With BLYP, we obtain for a sheet of Hf2Zr2Se3S5 (remark: doubtful: it includes the strain energy of another functional's geometry) an energy of mixing from HfZrSe4 and HfZrS4 as such sheets of 1.730 meV/atom.

With TPSS, we obtain for an atomically thin sheet of ordered Hf₀.₅Zr₀.₅Se₁.₂₅S₀.₇₅ (remark: doubtful: it includes the strain energy of another functional's geometry) an energy of mixing from HfZrSe4 and HfZrS4 as such sheets of 1.937 meV/atom.